Relaxed structures from a DFT study of an As dangling bond (backed by one As, one Ga and one In) near the interface of Al2O3 on As-terminated In0.5Ga0.5As(001)

They can include metastable forms and reference structures, such as a clean host or a free molecule. Learned potentials proposed many of the starting structures, and made any amorphous part.

A reaction's end (Al58As56Ga24H5In24O81S, net moment 1 μB), relaxed in r2SCAN under constraints:
249
Lattice="11.849 0 0 0 11.7451 0 -0.5169 -0.4714 31.2563" pbc="T T T"
H 0.343 0.123 0.087
As 7.93 2.519 0.084
As 4.069 4.717 0.164
As 1.402 1.197 0.341
As 8.023 7.681 0.301
As 10.548 4.806 0.366
H 5.162 5.752 0.403
As 0.543 6.522 0.49
As 3.412 9.315 0.595
As 8.981 9.774 1.296
In 5.662 8.466 1.527
Ga 8.081 0.448 1.59
In 11.628 2.847 1.73
In 5.69 2.991 1.654
Ga 2.786 11.405 1.708
Ga 2.507 5.685 1.849
Ga 8.931 5.879 1.885
In 11.452 8.656 1.875
As 4.242 1.231 3.039
As 9.973 1.305 3.1
As 7.351 4.378 3.172
As 4.074 7.074 3.196
As 7.342 9.672 3.217
As 1.323 10.095 3.246
As 1.461 4.043 3.323
As 10.172 7.109 3.563
In 5.901 11.554 4.527
Ga 8.711 2.81 4.612
Ga 2.772 8.605 4.646
Ga 2.876 2.601 4.691
In 5.665 5.66 4.727
In 11.529 11.549 4.655
In -0.057 5.54 4.836
Ga 8.679 8.448 4.907
As 4.211 10.104 6.034
As 1.408 1.192 6.112
As 7.389 1.285 6.093
As 4.155 4.108 6.185
As 10.054 4.162 6.207
As 1.476 7.147 6.191
As 10.029 10.062 6.205
As 7.249 7.056 6.29
In 5.774 2.67 7.644
In 11.699 2.683 7.622
Ga 2.802 5.636 7.62
In 11.675 8.592 7.646
Ga 2.813 11.501 7.574
Ga 8.703 11.56 7.625
Ga 8.682 5.624 7.686
In 5.698 8.649 7.658
As 4.149 1.216 9.096
As 10.085 1.239 9.09
As 1.415 4.2 9.08
As 7.331 4.164 9.137
As 4.141 7.105 9.086
As 10.05 7.129 9.11
As 1.458 10.055 9.085
As 7.334 10.112 9.098
Ga 2.791 2.732 10.53
Ga 8.739 2.717 10.551
In 11.634 5.632 10.568
In 5.717 5.66 10.588
Ga 2.78 8.545 10.558
Ga 8.697 8.639 10.568
In -0.152 11.528 10.552
In 5.761 11.542 10.622
As 1.401 1.318 11.998
As 7.372 1.329 12.044
As 1.373 7.102 12.019
As 7.311 7.16 12.016
As 4.186 9.98 12.007
As 10.092 10.099 12.039
As 10.082 4.132 12.062
As 4.131 4.169 12.059
Ga 2.804 11.528 13.316
Ga 8.666 5.647 13.41
Ga 8.78 -0.086 13.489
Ga 2.684 5.601 13.491
In -0.181 8.596 13.515
In -0.153 2.723 13.616
In 5.802 2.784 13.57
In 5.761 8.575 13.613
As 4.144 1.192 14.801
As 1.425 10.201 14.823
As 4.012 7.048 14.941
As 9.973 7.086 14.87
As 7.427 10.216 14.893
As 7.321 4.368 15.062
As 10.134 1.282 15.157
As 1.399 4.186 15.15
Ga 8.791 8.726 16.318
Ga 2.855 8.808 16.263
Ga 2.787 2.459 16.43
In 5.643 11.497 16.374
Ga 8.704 2.884 16.47
In 11.534 5.737 16.475
In 5.529 5.671 16.597
In -0.083 11.461 16.638
As 0.762 7.923 17.499
As 6.583 7.941 17.504
H 8.43 0.293 17.756
As 2.125 0.53 17.813
As 7.323 1.33 17.778
As 4.557 3.467 17.779
As 10.646 9.406 17.934
As 4.657 9.561 17.851
As 9.976 4.493 18.228
H 1.088 7.627 18.95
Al 3.003 3.979 19.438
O 9.634 -0.246 19.735
O 1.403 4.692 19.73
Al -0.166 3.762 19.843
O 6.876 5.919 19.815
Al 8.632 5.731 19.946
Al 6.921 7.873 19.898
O 0.007 1.976 19.962
Al 1.577 1.069 20.099
Al 7.483 1.764 20.204
O 6.948 9.651 20.161
O 4.557 0.395 20.29
O 8.776 7.506 20.386
Al 10.421 1.05 20.502
O 9.157 2.339 20.513
O 3.82 5.201 20.54
Al 8.351 10.688 20.519
Al 5.655 10.866 20.633
Al 4.515 2.013 20.725
O 2.74 2.521 20.654
O 6.123 2.831 20.693
Al 5.475 5.782 20.869
O 7.156 0.19 20.972
Al 2.125 5.882 21.023
O 5.46 7.552 21.077
O 1.148 -0.088 21.315
O 2.637 7.559 21.397
O 11.141 3.916 21.553
O 8.751 4.982 21.571
O 0.387 6.436 21.578
Al 9.853 8.269 21.646
O -0.311 8.936 21.863
O 9.121 9.882 21.888
Al 9.358 3.35 21.993
Al 4.146 8.363 21.993
O 4.75 10.079 22.006
O 10.512 0.723 22.275
Al 6.196 3.363 22.447
O 6.256 5.166 22.391
Al 1.083 7.891 22.387
Al 0.638 10.448 22.415
O 4.425 2.701 22.471
O 1.975 4.781 22.466
O 7.811 2.582 22.624
Al 0.178 5.027 22.6
Al 2.701 3.212 22.713
Al 7.952 5.923 22.889
O 9.285 7.198 22.976
O 1.932 9.433 23.036
O 1.227 2.432 23.3
Al 9.731 10.832 23.253
Al 11.409 1.814 23.356
O 10.121 3.006 23.641
Al 4.812 11.023 23.571
O 5.912 0.798 23.733
O 4.109 7.772 23.697
O 11.401 10.759 23.877
O 8.485 0.043 24.022
Al 7.509 1.51 23.998
O 3.55 0.566 24.083
O 1.244 7.312 24.077
O 7.095 7.051 24.238
O 6.132 3.215 24.298
O 8.351 4.879 24.34
O 11.438 5.199 24.285
Al 4.645 1.998 24.392
O 6.143 10.051 24.373
Al 2.588 8.605 24.549
O 9.033 9.462 24.539
O 3.219 3.347 24.571
Al 8.807 7.739 24.619
Al 5.393 7.242 24.769
O 3.772 10.022 24.834
Al 9.975 4.288 24.874
O -0.052 1.421 25.047
Al 6.697 4.727 25.047
Al 7.713 10.494 24.998
Al 1.501 2.438 25.187
O 5.111 5.534 25.221
Al 0.84 6.066 25.304
Al -0.174 -0.271 25.497
Al 3.015 -0.236 25.635
O 7.934 1.719 25.781
Al 3.615 4.665 25.75
O 2.512 5.963 25.91
O 1.374 10.8 25.927
O 9.575 7.018 25.961
Al 5.303 9.911 25.993
O 2.459 1.369 26.245
O 4.942 2.045 26.214
O 0.983 3.785 26.181
O 5.33 8.146 26.294
O 2.252 8.492 26.301
O 9.887 3.476 26.433
O 10.331 0.047 26.61
Al 9.55 1.665 26.647
O 7.06 10.345 26.621
Al 6.572 2.427 26.663
O 6.845 4.19 26.696
O 0.332 6.724 26.884
O 4.388 11.185 26.868
Al 10.647 7.594 27.195
O 11.197 9.29 27.214
Al 1.161 9.618 27.319
O 3.504 3.925 27.398
Al 2.176 7.042 27.438
Al 3.516 2.118 27.468
Al 1.109 3.739 27.931
Al 5.236 7.682 28.028
O 3.852 6.599 28.226
O 6.857 2.105 28.328
Al 9.697 3.789 28.268
Al 6.777 4.925 28.299
Al 7.629 10.137 28.301
Al 10.628 10.716 28.266
O 9.355 2.039 28.395
O 6.612 6.652 28.403
O 8.312 8.578 28.427
O 0.526 11.193 28.375
Al 4.746 -0.412 28.628
O 1.848 2.21 28.557
O 1.809 8.508 28.64
O 11.364 4.174 28.654
O 8.474 4.99 28.738
O 1.702 5.357 28.679
O 8.954 11.26 28.695
O 10.339 6.804 28.774
O 4.733 9.217 28.758
O 4.423 1.447 28.87
Al 3.628 4.959 28.923
O 5.402 4.219 29.147
Al 8.451 6.959 29.074
O 6.489 11.298 29.063
Al 7.967 0.944 29.167
O 3.022 11.103 29.219
Al 1.622 0.537 29.253
Al -0.076 5.805 29.304
Al 5.659 2.488 29.607
Al 3.106 9.326 29.558
H 0.049 9.084 30.312
S 10.654 9.591 30.396

A reaction's end (Al58As56Ga24H5In24O81S, net moment 1 μB), relaxed in r2SCAN:
249
Lattice="11.849 0 0 0 11.7451 0 -0.5169 -0.4714 31.2563" pbc="T T T"
H 0.156 0.332 0.235
As 7.938 2.185 0.212
As 4.11 4.715 0.197
As 7.956 7.454 0.215
As 1.377 1.214 0.346
As 10.645 4.859 0.396
H 5.251 5.709 0.378
As 0.624 6.573 0.511
As 9.575 9.817 0.537
As 3.494 9.351 0.616
In 5.848 8.659 1.494
Ga 8.662 0.14 1.671
In 5.718 2.937 1.665
Ga 2.774 11.407 1.722
In 11.736 2.963 1.792
Ga 8.9 5.849 1.831
Ga 2.617 5.792 1.871
In 11.475 8.609 1.991
As 4.158 1.302 3.064
As 7.358 10.185 3.087
As 10.112 1.438 3.201
As 7.354 4.367 3.165
As 4.206 7.221 3.173
As 1.343 10.112 3.281
As 1.505 4.218 3.379
As 10.024 7.168 3.549
In 5.762 11.625 4.607
Ga 2.878 2.723 4.719
Ga 8.691 2.865 4.654
In 5.71 5.739 4.707
Ga 2.822 8.661 4.662
In 11.623 11.629 4.712
In 11.728 5.678 4.842
Ga 8.638 8.759 4.752
As 7.347 1.348 6.108
As 4.159 10.172 6.119
As 1.441 1.309 6.16
As 4.189 4.214 6.192
As 10.038 4.251 6.217
As 1.476 7.228 6.188
As 7.281 7.248 6.18
As 10.044 10.174 6.2
Ga 8.69 -0.098 7.624
In 11.685 2.78 7.639
Ga 2.801 5.713 7.617
Ga 8.677 5.781 7.629
In 11.675 8.679 7.642
Ga 2.798 11.593 7.631
In 5.786 2.771 7.667
In 5.71 8.712 7.66
As 4.162 1.307 9.118
As 10.072 1.323 9.092
As 1.421 4.279 9.088
As 7.343 4.299 9.113
As 4.137 7.181 9.087
As 10.053 7.221 9.107
As 1.434 10.141 9.11
As 7.339 10.183 9.101
Ga 2.791 2.809 10.544
Ga 8.733 2.822 10.534
In 5.767 -0.131 10.627
In 11.672 -0.134 10.57
In 5.709 5.737 10.593
In 11.63 5.71 10.563
Ga 2.774 8.621 10.557
Ga 8.698 8.716 10.576
As 1.398 1.387 12.004
As 7.378 1.412 12.034
As 1.37 7.173 12.018
As 7.313 7.229 12.02
As 4.188 10.048 12.004
As 4.131 4.241 12.07
As 10.083 4.208 12.061
As 10.087 10.166 12.058
Ga 2.799 -0.159 13.312
Ga 8.663 5.711 13.414
Ga 8.771 -0.016 13.492
Ga 2.677 5.671 13.492
In -0.183 8.654 13.524
In -0.159 2.789 13.615
In 5.801 2.842 13.571
In 5.757 8.638 13.612
As 4.144 1.243 14.796
As 1.433 10.252 14.826
As 4.011 7.11 14.943
As 9.975 7.138 14.881
As 7.423 10.273 14.896
As 7.325 4.42 15.064
As 10.135 1.338 15.155
As 1.397 4.247 15.15
Ga 8.79 8.781 16.322
Ga 2.854 8.856 16.28
In 5.633 -0.204 16.375
Ga 2.787 2.515 16.418
Ga 8.705 2.929 16.472
In 11.531 5.781 16.489
In -0.085 -0.237 16.629
In 5.522 5.714 16.588
As 0.762 7.969 17.506
As 6.588 7.971 17.506
H 8.43 0.322 17.733
As 2.127 0.577 17.796
As 7.324 1.361 17.765
As 4.566 3.502 17.762
As 10.649 9.458 17.937
As 4.673 9.6 17.867
As 9.985 4.5 18.233
H 1.089 7.679 18.957
Al 3.003 3.951 19.434
O 9.605 -0.257 19.736
O 1.401 4.662 19.733
Al -0.17 3.739 19.846
O 6.875 5.892 19.809
Al 6.918 7.843 19.898
O -0.004 1.952 19.963
Al 8.63 5.705 19.958
Al 1.573 1.052 20.092
Al 7.47 1.742 20.193
O 6.941 9.615 20.178
O 4.521 0.362 20.302
O 8.772 7.48 20.387
Al 10.406 1.032 20.499
O 9.142 2.322 20.512
O 3.816 5.165 20.55
Al 8.331 10.665 20.52
Al 5.625 10.825 20.606
Al 4.502 1.975 20.749
O 2.738 2.5 20.656
O 6.104 2.799 20.697
O 7.126 0.165 20.947
Al 5.473 5.745 20.864
Al 2.122 5.845 21.025
O 5.452 7.514 21.068
O 1.143 -0.119 21.297
O 2.629 7.525 21.386
O 11.135 3.88 21.561
O 8.739 4.953 21.585
O 0.38 6.399 21.574
Al 9.846 8.242 21.646
O -0.312 8.901 21.845
O 9.12 9.86 21.882
Al 9.344 3.32 22
Al 4.141 8.322 21.985
O 4.736 10.038 21.997
O 10.502 0.707 22.274
Al 6.187 3.329 22.45
O 6.244 5.13 22.391
Al 1.078 7.856 22.375
Al 0.639 10.41 22.39
O 4.416 2.665 22.485
O 1.971 4.757 22.478
O 7.802 2.546 22.63
Al 0.171 4.996 22.603
Al 2.7 3.189 22.72
Al 7.934 5.895 22.903
O 9.292 7.161 22.975
O 1.926 9.395 23.028
Al 9.727 10.819 23.24
Al 11.407 1.8 23.346
O 1.229 2.406 23.298
Al 4.8 10.98 23.561
O 5.896 0.752 23.726
O 10.109 2.978 23.65
O 4.105 7.719 23.687
O 11.402 10.722 23.849
O 8.474 0.015 24.021
Al 7.483 1.476 24.007
O 3.537 0.52 24.088
O 1.245 7.272 24.064
O 7.093 7.051 24.206
O 6.127 3.152 24.298
O 11.433 5.162 24.291
Al 4.637 1.947 24.401
O 8.328 4.847 24.364
O 6.136 10.017 24.365
Al 2.588 8.557 24.539
O 9.042 9.436 24.529
O 3.219 3.3 24.588
Al 8.804 7.714 24.608
Al 5.395 7.184 24.752
O 3.765 9.972 24.826
Al 9.964 4.26 24.882
O -0.042 1.38 25.029
Al 7.709 10.45 24.986
Al 6.691 4.634 25.084
Al 1.509 2.39 25.191
O 5.125 5.478 25.23
Al 0.841 6.034 25.291
Al -0.16 -0.31 25.455
Al 3.016 -0.288 25.64
O 7.902 1.646 25.809
Al 3.619 4.616 25.769
O 2.506 5.906 25.91
O 1.369 10.75 25.931
O 9.552 6.974 25.954
Al 5.3 9.848 25.978
O 4.938 1.978 26.231
O 0.976 3.722 26.193
O 2.456 1.314 26.258
O 5.306 8.087 26.277
O 2.247 8.433 26.294
O 9.868 3.423 26.432
O 10.329 0.007 26.561
Al 9.528 1.619 26.639
O 7.071 10.235 26.612
Al 6.556 2.333 26.732
O 6.822 4.091 26.727
O 0.324 6.683 26.864
O 4.397 11.124 26.858
Al 10.633 7.527 27.189
O 11.179 9.238 27.179
Al 1.151 9.547 27.301
O 3.509 3.872 27.417
Al 2.157 6.979 27.444
Al 3.511 2.062 27.487
Al 1.097 3.686 27.939
Al 5.213 7.612 28.006
Al 10.607 10.716 28.139
O 3.836 6.532 28.234
Al 9.69 3.716 28.272
Al 6.751 4.838 28.324
O 6.607 6.575 28.316
Al 7.629 10.044 28.296
O 6.859 2.042 28.405
O 9.353 1.962 28.393
O 0.485 11.15 28.375
O 8.357 8.504 28.484
O 1.845 2.158 28.567
O 1.787 8.452 28.634
Al 4.735 11.252 28.621
O 11.353 4.101 28.669
O 8.453 4.893 28.745
O 1.68 5.302 28.686
O 4.71 9.15 28.744
O 8.952 11.186 28.651
O 10.318 6.704 28.753
O 4.419 1.369 28.881
Al 3.616 4.898 28.954
O 6.486 11.208 29.037
Al 8.418 6.842 29.056
Al 1.598 0.484 29.24
Al 7.961 0.847 29.193
O 5.398 4.122 29.19
O 2.988 11.044 29.183
Al -0.103 5.73 29.348
Al 3.081 9.27 29.553
Al 5.642 2.385 29.682
S 10.742 9.362 30.185
H -0.02 9.812 30.841

A reaction's end (Al58As56Ga24H5In24O81S, net moment 1 μB), relaxed in r2SCAN under constraints:
249
Lattice="11.849 0 0 0 11.7451 0 -0.5169 -0.4714 31.2563" pbc="T T T"
H 0.156 0.322 0.155
As 4.059 4.73 0.2
As 1.333 1.259 0.298
As 7.856 2.111 0.258
As 7.894 7.635 0.268
As 10.517 4.86 0.399
H 5.162 5.753 0.433
As 0.539 6.527 0.489
As 3.382 9.363 0.621
As 9.172 9.67 0.689
In 5.66 8.67 1.587
In 5.639 2.983 1.693
In 11.434 8.725 1.746
Ga 2.684 11.446 1.701
Ga 8.3 0.035 1.754
In 11.599 2.918 1.753
Ga 2.505 5.741 1.875
Ga 8.874 5.941 1.895
As 4.075 1.323 3.067
As 9.964 1.332 3.119
As 7.296 4.414 3.16
As 4.064 7.174 3.206
As 1.241 10.13 3.236
As 7.135 10.139 3.247
As 1.366 4.173 3.366
As 10.065 7.297 3.503
Ga 8.604 2.83 4.602
Ga 2.679 8.65 4.648
Ga 2.772 2.719 4.715
In 5.623 5.727 4.724
In 11.512 11.609 4.691
In 5.581 11.657 4.707
In 11.626 5.686 4.815
Ga 8.583 8.732 4.779
As 1.338 1.291 6.146
As 7.263 1.356 6.113
As 4.01 10.14 6.148
As 4.094 4.2 6.193
As 9.948 4.228 6.174
As 1.373 7.21 6.193
As 7.206 7.23 6.184
As 9.961 10.173 6.22
Ga 8.608 -0.094 7.631
In 11.602 2.783 7.62
Ga 2.721 5.71 7.618
Ga 8.595 5.748 7.619
Ga 2.679 11.582 7.649
In 5.699 2.771 7.675
In 5.629 8.708 7.656
In 11.59 8.669 7.652
As 4.078 1.292 9.113
As 10.001 1.326 9.089
As 1.344 4.269 9.082
As 7.266 4.288 9.12
As 4.065 7.171 9.087
As 9.971 7.195 9.1
As 1.34 10.126 9.132
As 7.26 10.177 9.098
Ga 2.721 2.801 10.541
Ga 8.666 2.815 10.537
In 5.693 -0.136 10.627
In 11.593 -0.131 10.579
In 5.641 5.736 10.599
In 11.562 5.703 10.563
Ga 2.707 8.612 10.563
Ga 8.623 8.701 10.568
As 1.337 1.379 12.006
As 7.316 1.401 12.032
As 1.309 7.16 12.02
As 7.25 7.22 12.025
As 4.125 10.037 12.006
As 4.071 4.229 12.068
As 10.025 4.197 12.062
As 10.017 10.152 12.053
Ga 2.745 -0.164 13.316
Ga 8.611 5.703 13.414
Ga 8.713 -0.026 13.492
Ga 2.626 5.661 13.494
In 11.611 8.652 13.521
In -0.208 2.787 13.618
In 5.75 2.838 13.573
In 5.702 8.636 13.618
As 4.102 1.233 14.796
As 1.384 10.243 14.828
As 3.963 7.1 14.945
As 9.927 7.129 14.878
As 7.371 10.267 14.899
As 7.285 4.409 15.066
As 10.092 1.326 15.151
As 1.355 4.238 15.153
Ga 8.743 8.771 16.316
Ga 2.814 8.852 16.282
In 5.591 -0.207 16.389
Ga 2.756 2.509 16.422
Ga 8.673 2.917 16.473
In 11.495 5.779 16.484
In -0.121 -0.239 16.636
In 5.486 5.71 16.586
As 0.72 7.966 17.506
As 6.553 7.962 17.508
H 8.41 0.305 17.726
As 4.555 3.491 17.75
As 2.103 0.565 17.793
As 7.307 1.346 17.776
As 10.603 9.452 17.928
As 4.637 9.586 17.871
As 9.983 4.489 18.24
H 1.038 7.669 18.957
Al 3.023 3.948 19.443
O 9.631 -0.237 19.734
O 1.424 4.666 19.741
O 6.895 5.894 19.81
Al -0.151 3.752 19.852
Al 6.937 7.849 19.896
O 0.017 1.968 19.969
Al 8.648 5.708 19.967
Al 1.588 1.06 20.094
Al 7.493 1.746 20.201
O 6.968 9.627 20.159
O 4.557 0.365 20.3
O 8.79 7.485 20.391
Al 10.429 1.048 20.506
O 9.162 2.333 20.519
Al 8.363 10.671 20.514
O 3.843 5.161 20.555
Al 5.664 10.835 20.618
O 2.762 2.494 20.652
O 6.126 2.801 20.706
Al 4.524 1.974 20.762
Al 5.498 5.751 20.871
O 7.161 0.169 20.96
Al 2.152 5.842 21.036
O 5.48 7.521 21.07
O 1.162 -0.108 21.3
O 2.663 7.522 21.386
O 11.156 3.896 21.567
O 8.762 4.96 21.595
O 0.412 6.403 21.58
Al 9.871 8.249 21.648
O -0.285 8.91 21.847
O 9.148 9.869 21.879
Al 9.373 3.329 22.009
Al 4.17 8.331 21.987
O 4.782 10.044 22.004
O 10.524 0.72 22.278
O 6.269 5.138 22.398
Al 1.109 7.868 22.363
Al 0.67 10.422 22.399
O 4.437 2.67 22.491
Al 6.212 3.337 22.457
O 1.993 4.75 22.489
O 7.832 2.561 22.643
Al 0.196 5.003 22.613
Al 2.722 3.186 22.751
Al 7.96 5.902 22.915
O 9.323 7.165 22.978
O 1.973 9.407 23.003
Al 9.762 10.829 23.236
O 1.253 2.392 23.326
Al 11.429 1.788 23.376
Al 4.855 10.988 23.566
O 5.938 0.765 23.723
O 10.143 2.987 23.663
O 4.141 7.725 23.688
O 11.433 10.741 23.853
O 8.519 0.031 24.027
Al 7.523 1.486 24.016
O 3.582 0.525 24.09
O 1.269 7.3 24.057
O 7.127 7.064 24.214
O 6.15 3.165 24.305
O -0.385 5.173 24.305
Al 4.676 1.95 24.409
O 8.356 4.856 24.381
O 6.197 10.034 24.374
Al 2.627 8.583 24.52
O 9.088 9.444 24.524
O 3.252 3.296 24.603
Al 8.84 7.725 24.611
Al 5.43 7.198 24.763
O 3.827 9.977 24.816
Al 9.996 4.265 24.898
Al 7.77 10.467 25.001
O -0.03 1.373 25.064
Al 6.718 4.638 25.098
Al 1.53 2.37 25.217
O 5.156 5.493 25.238
Al 0.86 6.08 25.286
Al -0.141 -0.325 25.492
Al 3.06 -0.293 25.63
O 7.937 1.656 25.82
Al 3.651 4.623 25.768
O 1.421 10.713 25.843
O 2.517 5.895 25.904
O 9.595 6.99 25.958
Al 5.36 9.858 25.981
O 4.985 1.962 26.236
O 1.001 3.692 26.22
O 2.495 1.297 26.271
O 5.359 8.099 26.297
O 2.302 8.423 26.264
O 9.892 3.428 26.449
O 10.323 -0.016 26.574
O 7.132 10.255 26.623
Al 9.569 1.61 26.651
O 6.839 4.095 26.744
Al 6.595 2.33 26.753
O 0.353 6.696 26.878
O 4.431 11.104 26.869
Al 10.664 7.563 27.195
O 11.243 9.257 27.189
Al 1.217 9.558 27.263
O 3.582 3.879 27.41
Al 2.211 6.989 27.426
Al 3.557 2.068 27.482
Al 1.119 3.681 27.953
Al 5.243 7.631 28.03
O 3.879 6.526 28.224
Al 10.716 10.713 28.225
O 0.586 11.279 28.196
Al 9.712 3.718 28.285
Al 6.772 4.84 28.34
Al 7.717 10.054 28.3
O 9.387 1.962 28.41
O 6.911 2.057 28.432
O 6.627 6.58 28.37
O 8.411 8.493 28.431
O 1.919 2.193 28.583
O 1.869 8.452 28.585
Al 4.78 11.233 28.631
O -0.474 4.11 28.684
O 8.483 4.921 28.748
O 1.717 5.297 28.682
O 9.039 11.171 28.733
O 10.363 6.748 28.779
O 4.739 9.158 28.789
O 4.464 1.361 28.869
Al 3.646 4.896 28.948
Al 8.441 6.859 29.045
O 6.547 11.21 29.024
Al 1.652 0.508 29.213
Al 8.007 0.833 29.214
O 5.433 4.122 29.234
O 3.032 11.058 29.214
Al -0.048 5.742 29.318
Al 3.087 9.286 29.572
Al 5.668 2.369 29.689
H 10.89 8.401 29.898
S -0.471 9.597 30.262
